β-Si3N4, complex formed by Mg replacing Si and O replacing N, charge 0, spin 1/2, on the N site with 3 Si at a mean 1.74 Å, about C1 symmetry, nucleus: N with 3 Si at 1.74 to 1.76 Å, 2.79 Å from the atom with the most spin by HSE06 -> ¹⁴N A-tensor eigenvalue of smallest magnitude 2.43 MHz, intermediate-magnitude principal value of the ¹⁴N hyperfine tensor 2.44 MHz, ¹⁴N HFC tensor principal value of greatest magnitude 16.1 MHz, core spin-polarisation contribution to the ¹⁴N Fermi contact term -4.38 MHz